## Ba2OSe [P4/nmm]
an optimally tuned hybrid (PBE-based, with a spin-orbit correction) results
calculated excess of the least direct gap over the band gap, by the optimally tuned hybrid: 0.00 eV

## Ga1 Hg2 Se4 Tl1 [I222, no. 23]
an optimally tuned hybrid (PBE-based, with a spin-orbit correction) results
calculated excess of the least direct gap over the band gap, by the optimally tuned hybrid: 0.57 eV

## Cs3Sb2Cl9 (caesium antimony chloride) [R3m, no. 160]
an optimally tuned hybrid (PBE-based, with a spin-orbit correction) results
calculated excess of the least direct gap over the band gap, by the optimally tuned hybrid: 0.51 eV

## Tl2ThF6 [P-62m]
an optimally tuned hybrid (PBE-based, with a spin-orbit correction) results
calculated excess of the least direct gap over the band gap, by the optimally tuned hybrid: 0.00 eV

## K3Cu3P2 [R-3m]
an optimally tuned hybrid (PBE-based, with a spin-orbit correction) results
calculated excess of the least direct gap over the band gap, by the optimally tuned hybrid: 0.00 eV

## NaTaO3 (sodium metatantalate) [R-3, no. 148]
an optimally tuned hybrid (PBE-based, with a spin-orbit correction) results
calculated excess of the least direct gap over the band gap, by the optimally tuned hybrid: 0.05 eV

## Ca2 H5 Rh1 [P4/nmm, no. 129]
an optimally tuned hybrid (PBE-based, with a spin-orbit correction) results
calculated excess of the least direct gap over the band gap, by the optimally tuned hybrid: 0.00 eV

## As1 La2 Li1 O6 [R-3, no. 148]
an optimally tuned hybrid (PBE-based, with a spin-orbit correction) results
calculated excess of the least direct gap over the band gap, by the optimally tuned hybrid: 0.22 eV